Computed values

Calculations on tin telluride in Cmcm with r²SCAN+rVV10 yield a formation energy of -0.26 eV atom⁻¹. In the lab, SnTe (cubic, Fm-3m) shows a formation enthalpy of -61.1 kJ/mol, or -0.317 eV/atom.
With DFT (r2SCAN), we obtain for Ti3Ni2Rh in P4/mmm a magnetization of 0.11 T and a spin polarisation at the Fermi level of 8 %.
With r²SCAN+U+rVV10, we obtain for Tl3AgMn2Cl8 in P-3m1 a m* of holes parallel to the (001) plane of 2.0 mₑ and a hole effective mass along the c axis of 47 mₑ.
Calculations on MgCd2Se2S in Cmc21 with r²SCAN+rVV10 yield a mean Bader effective charge Q_B of Mg of 1.66 e, a mean Bader effective charge Q_B of Cd of 0.85 e, a mean Bader effective charge Q_B of Se of -1.03 e and a mean Bader effective charge Q_B of S of -1.31 e.
With DFT (r2SCAN), we obtain for MAB phase Mn2AlB2 in Cmmm a σ_abs/V for a small spherical nanoparticle in water at λ = 400–700 nm of 16 μm²/μm³ and a σ_abs/V for a small spherical nanoparticle in water at λ = 700–1350 nm of 7.1 μm²/μm³.
With DFT (r2SCAN), we obtain for ZnIn4 in I4/mmm a shortest Zn–In distance of 3.00 angstrom and a distance between nearest indium atoms of 3.24 angstrom.
Calculations on phosphorus tetroxide in C2/c with r²SCAN+rVV10 yield an energy above the convex hull of 75 meV atom⁻¹, an E_coh of 5.03 eV atom⁻¹ and a ρ_calc of 2.64 g/cm^3. In the lab, P4O8 (phase not stated) shows a density of 2.54 g/cm³ (294 K, orthorhombic).
Calculations on Ba4PdTaO8 in Cmmm with DFT (r2SCAN) yield an EFG tensor eigenvalue V_zz for Ta of -3.45 ×10²¹ V/m², an EFG asymmetry parameter η at the Ta site of 0.22, an absolute value of eQV_zz/h at the tantalum nucleus of 265 MHz and a maximum tantalum nuclear quadrupole resonance (NQR) frequency of 56.5 MHz.
With DFT (r2SCAN), we obtain for ScNiAs2 in P4/nmm an absolute value of eQV_zz/h at the nickel nucleus of 12.0 MHz and a maximum nickel nuclear quadrupole resonance (NQR) frequency of 5.98 MHz.
Calculations on copper(II) tantalate in P-1 with DFT (r2SCAN) yield an electron DOS effective mass of 9.3 mₑ, an effective conduction band density of states (300 K) of 7.1e+20 cm^-3, an energy offset of the next same-spin conduction band of 2.07 eV, a hole effective mass of 4.1 mₑ, a valence band DOS mass of 7.4 mₑ and a N_v at room temperature of 5.1e+20 cm^-3.
With DFT (r2SCAN), we obtain for Ca2Zn2Sn in Immm a formation energy of -0.44 eV atom⁻¹.
Calculations on NiAlTeO6 in P42nm with r²SCAN+U yield an electron eff. mass (ab plane) of 11 mₑ and a conduction-band effective mass along c of 1.7 mₑ.
With hybrid DFT (HSE06), we obtain for CaMg2Ga2N4 in Cm a computed minimum vertical gap between the valence and conduction bands of 2.87 eV and a bandgap calculated with spin–orbit coupling (SOC) of 2.87 eV.
Calculations on Y2CoAl4Si2 in I4/mmm with DFT (r2SCAN) yield a density of states at the Fermi energy of 0.22 per eV per atom.
With r²SCAN+rVV10, we obtain for C16H12O2S2 in P21/c an avg. Bader vol. (C) of 10.0 Å3, an avg. Bader vol. (H) of 6.6 Å3, an avg. Bader vol. (O) of 14.1 Å3 and an avg. Bader vol. (S) of 27.6 Å3.
With DFT (r2SCAN), we obtain for Sr2Rh4Sn3Sb in P-4m2 a V/N of 22.2 Å³ per atom.
With DFT (r2SCAN), we obtain for MgAuAl4Ge2 in R-3m a real part of the dielectric function at 633 nm of 16 and an ε″(633 nm) of 12.
Calculations on La4NiGa in P21/m with DFT (r2SCAN) yield a V/N of 30.0 Å³ per atom.
Calculations on C12H10N10Zn in P-1 with hybrid DFT (HSE06) yield a computed energy gap of 4.32 eV.
With r²SCAN+rVV10, we obtain for Sr6Bi3As in P21/c a computed lowest direct bandgap including spin-orbit interaction of 0.49 eV.
With DFT (r2SCAN), we obtain for Ba5In4 in C2/m a plasma frequency ω_p of 1.99 eV, a Fermi-surface rms average of v_F of 2.97 ×10⁵ m/s, a ρ·λ of 38.9 ×10⁻¹⁶ Ω m², an ω_p,min of 1.82 eV, an ω_p,max of 2.28 eV and a resistivity × MFP along the best axis of 32.8 ×10⁻¹⁶ Ω m².
Calculations on Ti3GeCN in P-3m1 with DFT (r2SCAN) yield a mean Bader effective charge Q_B of Ti of 1.61 e, a mean Bader effective charge Q_B of Ge of -1.05 e, a mean Bader effective charge Q_B of C of -1.93 e and a mean Bader effective charge Q_B of N of -1.86 e.
With DFT (r2SCAN), we obtain for Ba4Ce3O10 in I4/mmm an avg. Bader vol. (Ba) of 25.8 Å3, an avg. Bader vol. (Ce) of 15.0 Å3 and an avg. Bader vol. (O) of 16.0 Å3.
With DFT (r2SCAN), we obtain for Ta3Nb in Fm-3m a shortest Ta–Nb distance of 2.86 angstrom and a distance between nearest tantalum atoms of 2.86 angstrom.